Calculated properties

According to OFR2, MnFe5 (space group F-43m) (at 5 GPa) has a net magnetic moment μ of 2.4 μB/atom.